Relaxed structures from a DFT study of an ordered monolayer of the phosphonic acid C12H11O3P (R-PO(OH)2 → RPO3H* + ½ H2, R = biphenyl-4-yl) on bare Co(0001)

They can include metastable forms, forms that only their symmetry keeps from distorting, and reference structures, such as a clean host or a free molecule. Many lattices were held, and may come from another functional. Learned potentials proposed many of the starting structures, and made any amorphous part.

A slab (24 C, 32 Co, 20 H, 6 O and 2 P atoms, net moment 52.9 μB), relaxed in rev-vdW-DF2 with the first 16 atoms held:
84
Lattice="0 8.5332 0 -4.9267 0 0 0 0 36" pbc="T T F"
Co -2.463 1.422 1
Co 0 1.422 1
Co -3.695 3.555 1
Co -1.232 3.555 1
Co -2.463 5.689 1
Co 0 5.689 1
Co -3.695 7.822 1
Co -1.232 7.822 1
Co -3.695 0.711 3.001
Co -1.232 0.711 3.001
Co -2.463 2.844 3.001
Co 0 2.844 3.001
Co -3.695 4.978 3.001
Co -1.232 4.978 3.001
Co -2.463 7.111 3.001
Co 0 7.111 3.001
Co -4.921 1.402 5.032
Co -3.678 3.558 5.016
Co -1.231 3.555 4.997
Co -4.918 5.706 5.022
Co -2.485 5.701 5.04
Co -2.463 1.43 5.06
Co -3.69 7.838 5.072
Co -1.246 7.819 5.054
Co -4.915 2.838 6.89
Co -1.243 4.986 6.894
Co -1.226 0.697 6.975
Co -3.672 0.754 7.03
Co -2.411 2.9 6.98
Co -3.748 4.931 6.978
Co -2.491 7.073 7.035
Co -0.013 7.122 6.977
O -1.994 3.149 8.988
O -4.203 4.679 8.971
O -1.169 0.756 9.117
O -0.061 7.076 9.094
O -3.619 1.129 9.162
O -2.545 6.69 9.188
H -0.177 0.987 9.295
H -1.044 6.858 9.306
P -2.298 1.786 9.585
P -3.868 6.029 9.579
H -0.858 4.682 11.329
C -2.165 1.807 11.377
C -4.061 6.002 11.361
H -0.431 0.496 11.493
H -3.871 3.115 11.607
H -2.41 7.353 11.704
C -0.179 5.273 11.955
C -1.17 1.08 12.05
C -3.097 2.541 12.122
C -3.209 6.768 12.165
C -0.339 5.289 13.341
C -1.122 1.083 13.445
C -3.053 2.526 13.514
C -3.368 6.769 13.548
H -1.147 4.708 13.796
H -0.345 0.505 13.954
H -3.8 3.089 14.081
C -2.071 1.791 14.195
C -4.386 6.021 14.157
H -2.684 7.355 14.167
C -4.48 5.983 15.643
C -2.061 1.745 15.683
H -3.774 0.425 15.808
H -1.249 7.322 15.789
H -0.355 3.06 15.909
H -2.781 4.656 15.851
C -0.525 6.715 16.338
C -3.02 0.985 16.369
C -1.108 2.458 16.424
C -3.555 5.223 16.376
C -0.571 6.689 17.734
C -3.022 0.931 17.764
C -1.119 2.416 17.82
C -3.609 5.186 17.77
H -3.775 0.326 18.274
H -2.88 4.583 18.317
H -1.334 7.273 18.253
H -0.37 2.985 18.376
C -2.073 1.651 18.493
C -4.579 5.922 18.453
H -4.618 5.901 19.545
H -2.077 1.614 19.585

A slab (24 C, 32 Co, 20 H, 6 O and 2 P atoms, net moment 52.7 μB), relaxed in rev-vdW-DF2 with the first 16 atoms held:
84
Lattice="-1.2317 6.3999 0 -6.1583 -2.1333 0 0 0 36" pbc="T T F"
Co -6.158 -0.711 1
Co -3.695 -0.711 1
Co -4.927 1.422 1
Co -2.463 1.422 1
Co -6.158 3.556 1
Co -3.695 3.555 1
Co -1.232 3.555 1
Co -2.463 5.689 1
Co -4.927 -1.422 3.001
Co -6.158 0.711 3.001
Co -3.695 0.711 3.001
Co -1.232 0.711 3.001
Co -4.927 2.844 3.001
Co -2.463 2.844 3.001
Co -3.695 4.978 3.001
Co -1.232 4.978 3.001
Co -6.138 -0.706 5.047
Co -4.924 1.412 5.016
Co -2.47 1.422 5.029
Co -1.236 3.544 5.042
Co -6.17 3.567 5.026
Co -3.682 3.572 5.032
Co -2.46 5.683 5.039
Co -3.687 -0.722 5.068
Co -1.215 0.718 6.931
Co -4.919 2.87 6.89
Co -4.927 -1.452 7.026
Co -6.17 0.744 6.971
Co -3.727 0.722 6.963
Co -2.495 2.828 6.983
Co -3.643 4.999 7.025
Co -1.214 4.957 6.973
O -6.545 1.661 8.825
O -3.908 0.764 9.008
O -3.44 5.25 9.028
O -4.73 -1.6 9.11
H -3.217 1.79 9.23
O -2.664 2.778 9.162
H -5.933 -1.114 9.527
P -3.551 -0.665 9.544
P -1.204 2.865 9.725
O -0.745 1.382 9.837
H -6.962 3.404 11.007
H -4.593 1.432 11.22
C -3.591 -0.486 11.332
C -1.22 3.453 11.417
H -3.834 4.039 11.784
C -0.98 4.786 11.782
C -4.178 0.667 11.88
H -1.589 1.445 12.141
C -4.282 4.949 12.193
C -1.446 2.492 12.415
C -7.12 3.011 13.132
C -4.215 0.855 13.258
H -6.937 4.055 13.405
C -4.293 5.16 13.572
H -4.663 1.764 13.668
C -1.458 2.864 13.752
C -3.639 -0.085 14.124
C -1.201 4.189 14.139
H -3.848 4.413 14.234
H -1.634 2.102 14.515
H -5.69 3.785 15.411
C -3.649 0.162 15.589
C -1.167 4.516 15.58
H -5.801 0.09 15.729
H -1.497 0.265 15.793
H -2.791 3.175 16.11
C -6.388 3.294 16.093
C -4.869 0.25 16.276
C -2.458 0.34 16.308
C -2.039 3.878 16.481
C -6.308 3.545 17.462
C -4.898 0.501 17.646
C -2.489 0.629 17.673
C -1.975 4.145 17.847
H -5.553 4.237 17.839
H -5.858 0.544 18.163
H -1.551 0.791 18.207
C -3.709 0.706 18.347
C -1.026 5.042 18.344
H -2.677 3.651 18.523
H -3.733 0.921 19.419
H -7.126 3.11 19.417

A slab (24 C, 32 Co, 20 H, 6 O and 2 P atoms, net moment 53 μB), relaxed in rev-vdW-DF2 with the first 16 atoms held:
84
Lattice="0 8.5332 0 -4.9267 0 0 0 0 36" pbc="T T F"
Co -2.463 1.422 1
Co 0 1.422 1
Co -3.695 3.555 1
Co -1.232 3.555 1
Co -2.463 5.689 1
Co 0 5.689 1
Co -3.695 7.822 1
Co -1.232 7.822 1
Co -3.695 0.711 3.001
Co -1.232 0.711 3.001
Co -2.463 2.844 3.001
Co 0 2.844 3.001
Co -3.695 4.978 3.001
Co -1.232 4.978 3.001
Co -2.463 7.111 3.001
Co 0 7.111 3.001
Co -2.468 1.423 5.006
Co -0.01 1.43 5.022
Co -3.683 3.578 5.037
Co -1.212 3.555 5.026
Co -3.704 7.812 5.043
Co -1.231 7.822 5.046
Co -4.915 5.7 5.062
Co -2.464 5.695 5.053
Co -3.728 0.704 6.915
Co -2.423 2.814 6.933
Co -1.222 4.952 6.946
Co -1.263 0.728 6.96
Co -4.851 2.837 6.974
Co -3.684 4.983 7.032
Co -2.484 7.126 6.986
Co -0.041 7.134 7.022
O -2.029 1.639 8.705
O -4.551 2.435 8.971
O -3.694 5.044 9.109
O -0.11 7.227 9.212
O -2.572 7.345 9.217
H -2.474 4.278 9.424
H -1.561 7.158 9.4
P -1.037 2.496 9.524
O -1.48 4.024 9.558
P -3.807 6.457 9.69
H -2.829 0.776 11.145
C -1.082 2.041 11.26
H -2.044 5.02 11.543
C -3.782 6.33 11.481
H -4.289 3.288 11.689
C -2.091 1.238 11.808
H -0.586 7.601 11.768
C -0.147 2.653 12.109
C -2.818 5.532 12.121
C -4.763 6.969 12.25
C -2.164 1.058 13.193
C -0.223 2.464 13.485
C -2.843 5.381 13.506
H -2.958 0.432 13.612
C -4.794 6.792 13.634
C -1.237 1.673 14.048
H -2.087 4.755 13.987
H -4.418 2.95 14.135
H -0.654 7.278 14.216
C -3.834 6.002 14.282
C -1.318 1.514 15.528
H -4.51 0.227 15.666
H -3.039 2.809 15.757
H -0.633 4.488 15.763
C -3.855 5.825 15.761
H -2.16 7.128 16.11
C -0.383 0.727 16.218
C -2.312 2.173 16.267
C -4.813 5.002 16.373
C -2.909 6.475 16.567
C -0.459 0.576 17.604
C -2.376 2.041 17.656
C -4.819 4.825 17.758
C -2.924 6.31 17.953
H -4.654 8.476 18.112
H -3.156 2.57 18.206
H -0.643 4.173 18.21
C -1.456 1.234 18.327
C -3.876 5.482 18.552
H -2.18 6.829 18.561
H -1.512 1.122 19.413
H -3.884 5.348 19.637

A slab (24 C, 40 Co, 20 H, 6 O and 2 P atoms, net moment 66.4 μB), relaxed in rev-vdW-DF2 with the first 20 atoms held:
92
Lattice="1.2316 10.6666 0 -4.9267 0 0 0 0 36" pbc="T T F"
Co -2.463 1.422 1
Co 0 1.422 1
Co -3.695 3.555 1
Co -1.232 3.555 1
Co -2.463 5.689 1
Co 0 5.689 1
Co -3.695 7.822 1
Co -1.232 7.822 1
Co -2.463 9.955 1
Co 0 9.955 1
Co -3.695 0.711 3.001
Co -1.232 0.711 3.001
Co -2.463 2.844 3.001
Co 0 2.844 3.001
Co -3.695 4.978 3.001
Co -1.232 4.978 3.001
Co -2.463 7.111 3.001
Co 0 7.111 3.001
Co -3.695 9.244 3.001
Co -1.232 9.244 3.001
Co -2.462 1.417 5.034
Co 0.012 1.409 5.026
Co -3.688 3.568 5.006
Co -1.23 3.579 5.019
Co -0.008 5.684 5.039
Co -3.688 7.82 5.021
Co -0.011 9.961 5.044
Co -2.455 5.705 5.075
Co -1.25 7.838 5.054
Co -2.441 9.966 5.061
Co -2.46 2.854 6.908
Co 0.005 2.853 6.896
Co -0.009 7.105 6.92
Co -3.686 9.259 6.916
Co -3.684 0.734 7.029
Co -1.21 0.757 6.97
Co -3.706 4.935 6.969
Co -1.232 4.972 7.038
Co -2.511 7.133 7.037
Co -1.196 9.232 7.052
O -2.867 7.096 9.027
O -1.195 0.989 9.075
O -1.259 5.063 9.121
O -0.895 9.254 9.071
O -3.645 0.695 9.236
H -0.213 0.788 9.322
O -3.697 4.665 9.3
H 0.24 4.928 9.414
P -2.548 5.735 9.63
P -1.115 10.653 9.625
H 0.749 9.162 11.223
H -1.589 7.869 11.277
C -2.037 0.002 11.388
C -2.459 5.896 11.41
H -3.521 1.496 11.876
H -3.304 3.956 11.859
C -1.899 7.064 11.949
C 0.254 9.886 11.88
C -2.675 0.91 12.245
C -2.868 4.869 12.272
C 0.704 10.064 13.184
C -1.742 7.193 13.326
H -3.358 9.489 13.524
C -2.231 1.067 13.556
C -2.71 5.008 13.648
H -1.31 8.117 13.719
C -1.117 0.351 14.036
H -2.759 1.755 14.22
C -2.136 6.166 14.206
H -3.021 4.187 14.299
C -0.533 0.64 15.365
H -1.176 2.712 15.386
H -0.305 7.716 15.509
C -1.936 6.295 15.668
H -3.394 9.324 15.672
C -0.641 1.927 15.927
C -3.496 10.336 16.075
H -3.515 4.91 16.217
C -0.95 7.155 16.19
C -2.715 5.558 16.581
C -0.046 2.23 17.151
C -2.892 10.641 17.294
H -0.152 3.237 17.564
C -0.754 7.279 17.564
C -4.243 1.257 17.838
H -2.322 9.87 17.819
H 0.028 7.946 17.936
C -2.51 5.672 17.956
C -1.53 6.534 18.455
H -3.135 5.095 18.642
H -3.766 1.495 18.791
H -1.373 6.625 19.532

A slab (24 C, 40 Co, 20 H, 6 O and 2 P atoms, net moment 65.9 μB), relaxed in rev-vdW-DF2 with the first 20 atoms held:
92
Lattice="-7.39 -4.2666 0 1.2317 -6.3999 0 0 0 36" pbc="T T F"
Co -6.158 -9.244 1
Co -4.927 -7.111 1
Co -2.463 -7.111 1
Co -6.158 -4.978 1
Co -3.695 -4.978 1
Co -1.232 -4.978 1
Co -4.927 -2.844 1
Co -2.463 -2.844 1
Co 0 -2.844 1
Co -1.232 -0.711 1
Co -6.158 -7.822 3.001
Co -3.695 -7.822 3.001
Co -4.927 -5.689 3.001
Co -2.463 -5.689 3.001
Co 0 -5.689 3.001
Co -6.158 -3.555 3.001
Co -3.695 -3.555 3.001
Co -1.232 -3.555 3.001
Co -2.463 -1.422 3.001
Co 0 -1.422 3.001
Co -6.153 -9.251 5.036
Co -4.93 -7.09 5.034
Co -2.462 -7.094 5.021
Co 0.018 -7.099 5.048
Co -1.244 -4.985 5.03
Co -4.945 -2.856 5.019
Co -2.473 -2.84 5.002
Co -0.003 -2.822 5.026
Co -6.157 -4.98 5.103
Co -3.706 -4.995 5.06
Co -6.165 -7.804 6.918
Co -3.676 -7.844 6.901
Co -1.246 -7.827 6.92
Co -3.685 -3.559 6.921
Co -1.257 -3.539 6.913
Co -4.898 -9.935 7.035
Co -2.457 -5.691 7.022
Co -0.005 -5.628 6.963
Co -0.052 -1.435 7.048
Co -4.927 -5.728 7.084
O -0.329 -1.328 9.035
O -4.935 -9.896 9.092
O -4.904 -6.175 9.089
O -2.383 -5.802 9.051
O 0.015 -5.312 9.178
H -0.985 -5.583 9.331
H -4.018 -8.751 9.538
P 1.18 -6.339 9.591
O -3.255 -8.079 9.685
P -3.571 -6.525 9.73
H -4.475 -4.153 11.125
C 1.2 -6.416 11.376
H -0.203 -2.166 11.428
C -3.483 -6.049 11.456
H -6.011 -8.534 11.63
C -3.952 -4.785 11.848
C -0.092 -1.257 12.026
C -6.065 -9.506 12.132
H -2.421 -7.829 12.076
C -2.811 -6.856 12.386
C -3.753 -4.341 13.152
C -0.013 -1.318 13.415
C -5.989 -9.575 13.52
H -4.156 -3.372 13.457
C -2.606 -6.4 13.686
H -0.077 -2.288 13.915
H -5.852 -8.657 14.098
C -3.067 -5.135 14.09
C -7.263 -4.416 14.184
H -2.043 -7.014 14.393
H -2.442 -2.609 14.834
C -2.819 -4.642 15.462
H -5.941 -6.283 15.644
C -7.149 -4.487 15.656
C -2.522 -3.286 15.689
H 0.286 -4.842 16.024
C -6.437 -5.534 16.268
H -3.105 -6.566 16.415
C 0.878 -5.644 16.475
C -2.863 -5.509 16.567
C -2.285 -2.807 16.977
H -2.033 -1.754 17.129
C -6.321 -5.603 17.655
C 0.997 -5.713 17.863
C -2.635 -5.031 17.856
H -5.753 -6.419 18.109
C -2.349 -3.68 18.067
H 0.515 -4.952 18.481
C -6.912 -4.625 18.458
H -2.688 -5.719 18.704
H -2.168 -3.306 19.078
H -6.814 -4.673 19.545

A slab (24 C, 40 Co, 20 H, 6 O and 2 P atoms, net moment 65.6 μB), relaxed in rev-vdW-DF2 with the first 20 atoms held:
92
Lattice="-12.3166 0 0 0 -4.2666 0 0 0 36" pbc="T T F"
Co -9.853 -2.844 1
Co -7.39 -2.844 1
Co -4.927 -2.844 1
Co -2.463 -2.844 1
Co 0 -2.844 1
Co -11.085 -0.711 1
Co -8.622 -0.711 1
Co -6.158 -0.711 1
Co -3.695 -0.711 1
Co -1.232 -0.711 1
Co -11.085 -3.555 3.001
Co -8.622 -3.555 3.001
Co -6.158 -3.555 3.001
Co -3.695 -3.555 3.001
Co -1.232 -3.555 3.001
Co -9.853 -1.422 3.001
Co -7.39 -1.422 3.001
Co -4.927 -1.422 3.001
Co -2.463 -1.422 3.001
Co 0 -1.422 3.001
Co -9.864 -2.871 5.033
Co -7.376 -2.87 5.031
Co -2.456 -2.865 5.006
Co -8.616 -0.734 5.01
Co -3.705 -0.738 5.029
Co -1.217 -0.737 5.029
Co -12.294 -2.852 5.056
Co -4.947 -2.851 5.06
Co -11.101 -0.717 5.065
Co -6.138 -0.716 5.056
Co -8.622 -3.576 6.934
Co -3.679 -3.568 6.916
Co -1.251 -3.575 6.928
Co -9.834 -1.436 6.93
Co -7.408 -1.443 6.932
Co -2.463 -1.438 6.934
Co -6.19 -3.57 7.047
Co -4.896 -1.425 7.037
Co -0.031 -1.437 7.032
Co -11.056 -3.559 7.051
O -6.467 -3.352 9.004
O -4.654 -1.545 9.022
O -0.383 -1.239 8.98
O -11 -3.595 9.062
P -5.356 -2.685 9.821
H -10.568 -2.418 9.76
P -11.626 -0.531 9.811
H -4.322 -0.331 9.793
O -10.413 -1.473 10.177
O -4.229 -3.684 10.275
H -7.963 -1.525 10.44
H -1.916 -1.001 10.961
C -6.02 -1.961 11.31
C -7.318 -1.431 11.317
C -0.039 -0.002 11.356
C -1.343 -0.407 11.678
H -10.622 -3.154 12.038
C -11.626 -3.509 12.285
H -4.208 -2.254 12.449
C -5.218 -1.835 12.452
C -7.803 -0.796 12.458
H -8.836 -0.439 12.452
C -1.891 -0.076 12.914
H -2.895 -0.429 13.156
C -12.189 -3.167 13.508
C -5.703 -1.177 13.578
C -7.006 -0.645 13.608
H -9.033 -3.083 13.802
C -1.169 -3.59 13.856
H -11.625 -2.53 14.193
H -5.05 -1.072 14.448
H -3.807 -3.267 14.495
C -7.536 -4.263 14.83
C -8.623 -3.371 14.772
C -1.749 -3.253 15.175
C -3.139 -3.129 15.348
C -9.158 -2.812 15.931
H -9.976 -2.09 15.858
C -6.995 -0.286 16.095
H -12.161 -3.189 16.205
H -6.171 -0.997 16.183
C -0.925 -3.056 16.298
C -3.684 -2.813 16.592
H -4.769 -2.736 16.701
C -8.621 -3.128 17.181
C -7.529 -3.995 17.255
C -1.469 -2.73 17.539
C -2.851 -2.605 17.693
H -9.039 -2.683 18.087
H -7.098 -4.255 18.226
H -0.808 -2.584 18.397
H -3.277 -2.351 18.667

A slab (12 C, 24 Co, 10 H, 3 O and 1 P atoms, net moment 39.4 μB), relaxed in rev-vdW-DF2 with the first 12 atoms held:
50
Lattice="-7.39 0 0 0 -4.2666 0 0 0 36" pbc="T T F"
Co -4.927 -2.844 1
Co -2.463 -2.844 1
Co 0 -2.844 1
Co -6.158 -0.711 1
Co -3.695 -0.711 1
Co -1.232 -0.711 1
Co -6.158 -3.555 3.001
Co -3.695 -3.555 3.001
Co -1.232 -3.555 3.001
Co -4.927 -1.422 3.001
Co -2.463 -1.422 3.001
Co 0 -1.422 3.001
Co -2.464 -2.853 5.023
Co -7.384 -2.836 5.045
Co -4.929 -2.84 5.04
Co -3.694 -0.712 5.028
Co -1.212 -0.725 5.037
Co -6.175 -0.717 5.063
Co -1.246 -3.585 6.942
Co -2.451 -1.433 6.947
Co -6.153 -3.557 6.971
Co -3.662 -3.536 6.97
Co -4.889 -1.394 6.972
Co -0.029 -1.471 7.082
O -5.248 -0.013 8.658
O -7.111 -1.659 9.151
H -3.634 -2.012 9.553
P -6.162 -0.603 9.773
H -7.138 -2.899 9.924
O -7.014 -3.772 10.489
C -3.904 -1.954 10.614
C -5.094 -1.322 11.01
H -2.152 -3.032 11.231
C -3.058 -2.518 11.564
C -5.421 -1.263 12.372
H -6.336 -0.758 12.69
H -0.653 -2.62 12.833
C -3.372 -2.461 12.935
C -4.568 -1.825 13.316
C -1.073 -3.06 13.74
C -2.464 -3.046 13.945
H -4.817 -1.738 14.377
H -6.529 -3.593 14.519
C -0.218 -3.61 14.695
C -2.965 -3.605 15.134
H -4.044 -3.626 15.305
C -0.731 -4.172 15.866
C -2.111 -4.168 16.08
H -0.061 -0.351 16.605
H -2.525 -0.353 16.985

A slab (12 C, 24 Co, 10 H, 3 O and 1 P atoms, net moment 39.4 μB), relaxed in rev-vdW-DF2 with the first 12 atoms held:
50
Lattice="-7.39 0 0 0 -4.2666 0 0 0 36" pbc="T T F"
Co -4.927 -2.844 1
Co -2.463 -2.844 1
Co 0 -2.844 1
Co -6.158 -0.711 1
Co -3.695 -0.711 1
Co -1.232 -0.711 1
Co -6.158 -3.555 3.001
Co -3.695 -3.555 3.001
Co -1.232 -3.555 3.001
Co -4.927 -1.422 3.001
Co -2.463 -1.422 3.001
Co 0 -1.422 3.001
Co -7.371 -2.858 5.036
Co -2.464 -2.846 5.031
Co -6.151 -0.703 5.046
Co -3.698 -0.706 5.042
Co -1.232 -0.719 5.023
Co -4.943 -2.85 5.065
Co -1.221 -3.565 6.947
Co -0.014 -1.453 6.941
Co -3.658 -3.528 6.978
Co -4.918 -1.425 6.976
Co -2.429 -1.401 6.971
Co -6.191 -3.606 7.081
O -4.032 -2.155 8.674
O -5.905 -3.796 9.147
H -2.414 -4.12 9.595
P -4.959 -2.742 9.779
H -5.94 -0.773 9.92
O -5.818 -1.643 10.487
C -2.711 -4.089 10.65
C -3.913 -3.47 11.029
H -0.971 -0.909 11.284
C -1.887 -0.405 11.608
C -4.274 -3.443 12.384
H -5.2 -2.952 12.692
H -6.901 -0.597 12.908
C -2.233 -0.38 12.972
C -3.441 -4.023 13.337
C -7.345 -1.03 13.808
C -1.349 -0.986 13.993
H -3.719 -3.96 14.392
H -5.434 -1.61 14.61
C -6.515 -1.6 14.772
C -1.876 -1.535 15.175
H -2.957 -1.533 15.335
C -7.055 -2.151 15.937
C -1.047 -2.114 16.134
H -6.405 -2.612 16.684
H -1.483 -2.554 17.034

A slab (12 C, 24 Co, 10 H, 3 O and 1 P atoms, net moment 39.8 μB), relaxed in rev-vdW-DF2 with the first 12 atoms held:
50
Lattice="-1.2317 6.3999 0 -4.9267 0 0 0 0 36" pbc="T T F"
Co -4.927 1.422 1
Co -2.463 1.422 1
Co -3.695 3.555 1
Co -1.232 3.555 1
Co -4.927 5.689 1
Co -2.463 5.689 1
Co -3.695 0.711 3.001
Co -1.232 0.711 3.001
Co -4.927 2.844 3.001
Co -2.463 2.844 3.001
Co -3.695 4.978 3.001
Co -1.232 4.978 3.001
Co -3.697 3.551 5.037
Co -1.228 3.553 5.029
Co -4.924 5.703 5.038
Co -2.464 5.697 5.019
Co -4.911 1.415 5.066
Co -2.467 1.415 5.052
Co -1.242 4.987 6.943
Co -1.234 0.706 6.982
Co -4.948 2.877 6.993
Co -2.481 2.875 6.97
Co -3.689 4.97 6.95
Co -3.671 0.679 7.055
O -0.976 1.976 8.618
O -3.756 0.652 9.087
H -3.953 3.536 9.594
P -4.829 1.55 9.678
O -4.26 2.918 10.307
H -5.89 5.264 10.828
C -0.736 0.772 11.042
C -1.743 5.823 11.353
H -1.929 2.523 11.457
C -1.725 1.487 11.73
C -2.508 5.21 12.342
H -2.302 4.175 12.616
C -2.486 0.864 12.711
H -4.331 3.33 13.002
C -3.515 5.909 13.029
H -3.282 1.422 13.211
C -4.687 3.869 13.884
C -4.366 5.231 14.029
H -0.84 2.171 14.657
C -5.518 3.227 14.801
C -4.909 5.93 15.121
H -3.431 0.585 15.266
C -1.132 3.936 15.876
C -5.753 5.292 16.029
H -1.8 3.441 16.584
H -1.244 5.854 16.868
